Relaxed structures from a DFT study of these cases:
- Ge in place of one Ti atom 0.2 Å below the Si/Ti-terminated Ti5Si3(0001) surface
- Ge in place of one Ti atom 1.1 Å below the Si/Ti-terminated Ti5Si3(0001) surface
- Ge in place of one Ti atom 3.8 Å below the Si/Ti-terminated Ti5Si3(0001) surface
- Ge in place of one Ti atom 5.1 Å below the Si/Ti-terminated Ti5Si3(0001) surface

They can include metastable forms, forms that only their symmetry keeps from distorting, and reference structures, such as a clean host or a free molecule. Many lattices were held, and may come from another functional. Learned potentials proposed many of the starting structures, and made any amorphous part.

A slab (1 Ge, 18 Si and 27 Ti atoms), relaxed in rev-vdW-DF2 with the first 16 atoms held:
46
Lattice="7.4436 0 0 -3.7218 6.4463 0 0 0 26.3" pbc="T T F"
Si 2.915 0 5.5
Ti 5.585 0 5.5
Ti 0.929 1.609 5.5
Si -1.458 2.524 5.5
Si 2.264 3.922 5.5
Ti -2.793 4.837 5.5
Ti 3.722 2.149 6.776
Ti 0 4.298 6.776
Ti 1.858 0 8.052
Si 4.529 0 8.052
Ti -0.929 1.609 8.052
Si 1.458 2.524 8.052
Si -2.264 3.922 8.052
Ti 2.793 4.837 8.052
Ti 3.722 2.149 9.328
Ti 0 4.298 9.328
Si 2.918 0 10.588
Ti 5.593 0 10.631
Ti 0.919 1.599 10.594
Si -1.463 2.533 10.611
Si 2.259 3.913 10.611
Ti 4.641 4.847 10.594
Ti 3.722 2.137 11.88
Ti 0.001 4.309 11.88
Ti 1.827 0 13.105
Si 1.453 2.528 13.122
Si 5.175 3.919 13.122
Si 4.497 0 13.217
Ti 6.508 1.6 13.167
Ti 2.786 4.847 13.167
Ti 3.718 2.199 14.465
Ti -0.004 4.248 14.465
Si 2.924 0 15.528
Ti 0.88 1.607 15.606
Ti 4.602 4.84 15.606
Ti 5.572 0 15.726
Si 5.947 2.577 15.829
Si 2.225 3.87 15.829
Ti 3.737 1.874 17.187
Ti 0.015 4.573 17.187
Ge 1.604 0 17.956
Ti -0.678 1.54 18.087
Si 1.553 2.765 18.078
Si 5.275 3.681 18.079
Ti 3.044 4.906 18.087
Si 4.891 0 18.428

A slab (1 Ge, 18 Si and 27 Ti atoms), relaxed in rev-vdW-DF2 with the first 16 atoms held:
46
Lattice="7.4436 0 0 -3.7218 6.4463 0 0 0 26.3" pbc="T T F"
Si 2.915 0 5.5
Ti 5.585 0 5.5
Ti 0.929 1.609 5.5
Si -1.458 2.524 5.5
Si 2.264 3.922 5.5
Ti -2.793 4.837 5.5
Ti 3.722 2.149 6.776
Ti 0 4.298 6.776
Ti 1.858 0 8.052
Si 4.529 0 8.052
Ti -0.929 1.609 8.052
Si 1.458 2.524 8.052
Si -2.264 3.922 8.052
Ti 2.793 4.837 8.052
Ti 3.722 2.149 9.328
Ti 0 4.298 9.328
Ti 5.6 0.002 10.6
Ti 0.924 1.596 10.599
Si -1.455 2.537 10.606
Si 2.252 3.917 10.606
Ti 4.642 4.849 10.599
Si -0.797 6.438 10.606
Ti 3.722 2.149 11.86
Ti 0 4.298 11.902
Si 1.445 2.546 13.147
Si -2.24 3.922 13.147
Si 0.794 6.426 13.147
Ti 1.841 0.011 13.151
Ti 6.514 1.589 13.152
Ti 2.81 4.847 13.151
Ti 3.722 2.149 14.376
Ti 0 4.298 14.577
Si 2.927 0.067 15.644
Si 5.922 2.503 15.645
Si 2.315 3.877 15.645
Ti 0.907 1.599 15.671
Ti -2.792 4.862 15.67
Ti 1.883 6.433 15.671
Ti 3.722 2.149 17.114
Ge 0.002 4.297 17.491
Ti 1.805 0.008 18.025
Ti 6.535 1.557 18.025
Ti 2.828 4.88 18.025
Si 4.532 0.069 18.327
Si 1.517 2.487 18.327
Si 5.119 3.889 18.325

A slab (1 Ge, 18 Si and 27 Ti atoms), relaxed in rev-vdW-DF2 with the first 16 atoms held:
46
Lattice="7.4436 0 0 -3.7218 6.4463 0 0 0 26.3" pbc="T T F"
Si 2.915 0 5.5
Ti 5.585 0 5.5
Ti 0.929 1.609 5.5
Si -1.458 2.524 5.5
Si 2.264 3.922 5.5
Ti -2.793 4.837 5.5
Ti 3.722 2.149 6.776
Ti 0 4.298 6.776
Ti 1.858 0 8.052
Si 4.529 0 8.052
Ti -0.929 1.609 8.052
Si 1.458 2.524 8.052
Si -2.264 3.922 8.052
Ti 2.793 4.837 8.052
Ti 3.722 2.149 9.328
Ti 0 4.298 9.328
Ti 5.6 0.002 10.603
Ti 0.923 1.595 10.603
Si -1.457 2.535 10.602
Si 2.255 3.917 10.602
Ti 4.642 4.849 10.603
Si -0.798 6.441 10.602
Ti 3.722 2.149 11.866
Ti 0 4.298 11.889
Si 1.45 2.535 13.146
Si -2.252 3.923 13.147
Si 0.801 6.435 13.147
Ti 1.851 0.006 13.152
Ti 6.512 1.601 13.152
Ti 2.801 4.84 13.152
Ti 3.721 2.149 14.41
Ti 0 4.297 14.532
Ti 5.638 0.004 15.63
Ti 0.905 1.561 15.63
Ti 4.62 4.881 15.63
Si 2.953 0.014 15.723
Si 5.955 2.551 15.723
Si 2.256 3.882 15.724
Ti 3.721 2.148 17.137
Ti 1.803 0.049 18.06
Ti 6.498 1.536 18.06
Si 1.416 2.579 18.125
Si -2.197 3.929 18.124
Ti 2.862 4.859 18.061
Si 0.778 6.383 18.123
Ge -0.001 4.298 19.304

A slab (1 Ge, 18 Si and 27 Ti atoms), relaxed in rev-vdW-DF2 with the first 16 atoms held:
46
Lattice="7.4436 0 0 -3.7218 6.4463 0 0 0 26.3" pbc="T T F"
Si 2.915 0 5.5
Ti 5.585 0 5.5
Ti 0.929 1.609 5.5
Si -1.458 2.524 5.5
Si 2.264 3.922 5.5
Ti -2.793 4.837 5.5
Ti 3.722 2.149 6.776
Ti 0 4.298 6.776
Ti 1.858 0 8.052
Si 4.529 0 8.052
Ti -0.929 1.609 8.052
Si 1.458 2.524 8.052
Si -2.264 3.922 8.052
Ti 2.793 4.837 8.052
Ti 3.722 2.149 9.328
Ti 0 4.298 9.328
Ti 5.603 0.008 10.6
Ti 0.927 1.59 10.6
Si -1.447 2.545 10.601
Si 2.241 3.92 10.601
Ti 4.635 4.848 10.6
Si -0.794 6.427 10.601
Ti 3.722 2.149 11.837
Ti 0 4.297 11.962
Si 4.537 0.056 13.106
Ti -0.916 1.598 13.145
Si 1.502 2.489 13.107
Si 5.126 3.901 13.107
Ti 2.795 4.853 13.145
Ti -1.88 6.44 13.145
Ti 3.721 2.148 14.416
Ge 0 4.297 14.473
Si 2.95 0.069 15.711
Ti 0.9 1.561 15.678
Si 5.907 2.52 15.711
Si 2.305 3.854 15.711
Ti -2.821 4.884 15.679
Ti 1.917 6.444 15.679
Ti -0.001 4.296 17.064
Ti 3.721 2.147 17.191
Ti 1.869 0.008 18.039
Ti 6.5 1.612 18.038
Ti 2.794 4.82 18.039
Si 1.422 2.512 18.26
Si -2.258 3.955 18.26
Si 0.832 6.42 18.26

A slab (1 Ge, 18 Si and 27 Ti atoms), relaxed in rev-vdW-DF2 with the first 16 atoms held:
46
Lattice="7.4436 0 0 -3.7218 6.4463 0 0 0 26.3" pbc="T T F"
Si 2.915 0 5.5
Ti 5.585 0 5.5
Ti 0.929 1.609 5.5
Si -1.458 2.524 5.5
Si 2.264 3.922 5.5
Ti -2.793 4.837 5.5
Ti 3.722 2.149 6.776
Ti 0 4.298 6.776
Ti 1.858 0 8.052
Si 4.529 0 8.052
Ti -0.929 1.609 8.052
Si 1.458 2.524 8.052
Si -2.264 3.922 8.052
Ti 2.793 4.837 8.052
Ti 3.722 2.149 9.328
Ti 0 4.298 9.328
Si 2.96 0 10.509
Ti 5.562 0 10.581
Ti 0.939 1.595 10.608
Si -1.453 2.522 10.608
Si 2.269 3.924 10.608
Ti -2.783 4.852 10.608
Ti 3.73 2.136 11.87
Ti 0.008 4.311 11.87
Si 4.625 -0.001 13.09
Ti -0.839 1.56 13.148
Ti 2.883 4.886 13.149
Ge -2.009 6.446 13.124
Si 1.497 2.669 13.21
Si 5.219 3.777 13.213
Ti 3.711 2.034 14.447
Ti -0.01 4.409 14.448
Si -1.455 2.551 15.642
Si 2.267 3.892 15.644
Ti 1.885 6.445 15.628
Ti 0.937 1.571 15.721
Ti -2.785 4.873 15.725
Si -0.696 6.445 15.953
Ti 3.741 2.234 17.146
Ti 0.014 4.211 17.146
Ti -0.907 1.593 18.036
Ti 2.813 4.847 18.039
Ti -1.852 6.445 18.201
Si 0.803 6.445 18.157
Si 1.461 2.488 18.326
Si -2.262 3.957 18.331

A slab (1 Ge, 18 Si and 27 Ti atoms), relaxed in rev-vdW-DF2 with the first 16 atoms held:
46
Lattice="7.4436 0 0 -3.7218 6.4463 0 0 0 26.3" pbc="T T F"
Si 2.915 0 5.5
Ti 5.585 0 5.5
Ti 0.929 1.609 5.5
Si -1.458 2.524 5.5
Si 2.264 3.922 5.5
Ti -2.793 4.837 5.5
Ti 3.722 2.149 6.776
Ti 0 4.298 6.776
Ti 1.858 0 8.052
Si 4.529 0 8.052
Ti -0.929 1.609 8.052
Si 1.458 2.524 8.052
Si -2.264 3.922 8.052
Ti 2.793 4.837 8.052
Ti 3.722 2.149 9.328
Ti 0 4.298 9.328
Ti 5.565 0 10.582
Ti 0.933 1.589 10.579
Si -1.452 2.518 10.568
Si 2.27 3.928 10.568
Ti -2.789 4.857 10.579
Si 2.937 0 10.678
Ti 3.771 2.224 11.908
Ti 0.049 4.222 11.908
Si 4.518 0 13.097
Ti 6.452 1.682 13.11
Ti 2.73 4.763 13.11
Si 1.508 2.397 13.244
Si -2.214 4.048 13.244
Ge 0.659 -0.001 14.033
Ti 3.835 2.11 14.51
Ti 0.114 4.336 14.51
Ti 2.033 6.446 15.617
Si -1.329 2.523 15.754
Si 2.392 3.922 15.756
Si 3.159 0 16.016
Ti 1.096 1.626 15.958
Ti -2.626 4.819 15.959
Ti 3.877 2.237 17.263
Ti 0.153 4.209 17.263
Si 4.716 -0.001 18.201
Ti -0.753 1.603 18.17
Ti 2.968 4.841 18.171
Ti 2.094 0 18.346
Si 1.617 2.495 18.493
Si -2.105 3.951 18.496
